First-principles data

Ba3OZn (space group Pm-3m, cubic)
functional: r2SCAN+rVV10
rigidity modulus: 15.1 GPa
elastic modulus (E): 39.4 GPa
Poisson's ratio (μ): 0.31
theoretical density: 5.12 g/cc
modulus of hydrostatic compression: 33.7 GPa
universal anisotropy index A^U: 0.03

Ag5Y6Zn (space group Cmmm, orthorhombic)
functional: DFT-r2SCAN
main component Vzz of the EFG tensor at Zn: 0.48 ×10²¹ V/m²
asymmetry parameter of the electric field gradient at Zn: 0.98
Zn quadrupolar coupling magnitude: 1.42 MHz
highest-frequency Zn NQR line: 0.377 MHz

CCaCu2O9Ra4 (space group Amm2, orthorhombic)
functional: r2SCAN+U
remark: Its Cu is formally divalent, but has no moment here. Opposed spins weren't tried, and may lie lower and have a far wider gap, so this state and its values may be false
cell volume per atom: 17 Å^3/atom

Co3Mn (space group I4/mmm, tetragonal)
functional: DFT-r2SCAN
Mn 3d electron count per atom (filled states): 5.8
band center ε_3d − EF of occupied Mn states: -2.41 eV
Co 3d electron count per atom (filled states): 7.7
band center ε_3d − EF of occupied Co states: -2.98 eV

MgHfIrIn (space group P4mm)
functional: DFT-r2SCAN
main component Vzz of the EFG tensor at Mg: 0.64 ×10²¹ V/m²
asymmetry parameter of the electric field gradient at Mg: 0.00
Mg quadrupolar coupling magnitude: 3.10 MHz
highest-frequency Mg NQR line: 0.931 MHz
main component Vzz of the EFG tensor at Hf: 13.2 ×10²¹ V/m²
asymmetry parameter of the electric field gradient at Hf: 0.00

In5Y4Zr (space group P4/mmm, tetragonal)
functional: DFT-r2SCAN
logarithmic volume derivative of the magnetic moment: 0.30
modulus of hydrostatic compression: 66.7 GPa

Ba2BiInTe5 (space group Cmc2_1, orthorhombic)
functional: r2SCAN+rVV10
energy separation between the two highest valence bands: 0.05 eV

Cs3Rb4KCl8 (space group R-3m)
functional: r2SCAN+rVV10
energy separation between the two highest valence bands: 0.00 eV

Ag2Se6Sn3Y (space group C2/m, monoclinic)
functional: r2SCAN+rVV10
ρλ figure of merit along the worst transport axis: 42.9 ×10⁻¹⁶ Ω m²

CeCs3F9Rb2 (space group P-3m1, trigonal)
functional: DFT-r2SCAN
dNN(Ce–F): 2.16 Å
dNN(Rb–F): 2.67 Å
dNN(Cs–F): 2.87 Å

V5Zn2 (space group I4/mmm, tetragonal)
functional: DFT-r2SCAN
orbital-resolved DOS at EF for V 3d (eV⁻¹ per V atom): 0.67
orbital-resolved DOS at EF for Zn 3d (eV⁻¹ per Zn atom): 0.011

Cu2Mg2Sr (space group I4/mmm, tetragonal)
functional: DFT-r2SCAN
mean net atomic charge of Sr from Bader analysis: 1.34 e
mean net atomic charge of Mg from Bader analysis: 1.24 e
mean net atomic charge of Cu from Bader analysis: -1.91 e